Calculations on Bi(0001) on top of Li2CO3(001) with r²SCAN+rVV10 yield an equilibrium interfacial distance d0 of 3.15 Å. Calculations on Pb(001) on top of LiCl(001) with r²SCAN+rVV10 yield an equilibrium interfacial distance d0 of 3.57 Å.